Calculated properties

Formula  Symmetry  System  Functional  Remark  Result
ZnCdS2  P-4m2, #115  (110) in-plane biaxial strain of -1%  DFT (PBE)  -  energy relative to the unstrained cell 1.118 meV/atom; mean in-plane stress, positive in tension -0.675 GPa
AlGa2ScO6  R3, #146  -  DFT (PBE)  without LO-TO splitting  top optical phonon 656 cm⁻¹
Li2GeWO6  R-3  +1.2% biaxial strain in the (10-10) plane  DFT (PBE)  -  lattice constant c 13.39 Å; density 6.096 g/cm³; mean distance to the nearest neighbour 1.934 Å; shortest distance from O to its first shell of neighbours 1.907 Å; longest distance from O to its first shell of neighbours 2.004 Å; strain normal to the (10-10) plane -0.707 %
Al3InN4  P3m1, #156  -  DFT (r2SCAN)  -  computed smallest direct gap 1.729 eV
cubic Laves phase Co2Sc  -  -  DFT (PBE)  -  net moment 0.58 μB per atom
Al2MnRu  P4/mmm, #123  -  SevenNet-0 (machine-learned potential)  -  elastic constant C44 102.6 GPa; Poisson's ratio (Hill average) 0.269; longitudinal speed of sound in a polycrystal 5.280 km/s; transverse speed of sound in a polycrystal 2.968 km/s; elastic Debye temperature 413.7 K
Ga2SeS  P-6m2, #187  under uniaxial strain of -0.8% in the [1-100] direction  PBE+D3(BJ)  -  mean electron mass 0.16 electron masses
CoFe2Y  R-3m, #166  -  DFT (PBE)  -  net moment 1.38 μB per atom
ZrTiO4  I-4m2  -3% biaxial strain in the (001) plane, other dimensions held  DFT (PBE)  -  energy relative to the unstrained cell 34.53 meV/atom; mean in-plane stress, positive in tension -15.10 GPa
PtPdAu2  P2/m  -1.5% uniaxial strain along [100]  DFT-LDA  doubtful: the average over energy may be far from the value at the Fermi level itself, and can even change the other way  density of states within about 0.4 eV of the Fermi level 0.620 states/eV per atom
VNb2HfC4  R3m, #160  -  rev-vdW-DF2  -  volume 11.0 Å³ per atom
Sc6InN7  Immm  at 9 GPa  DFT-LDA  -  longest distance from N to its first shell of neighbours 2.271 Å; change in volume -3.672 %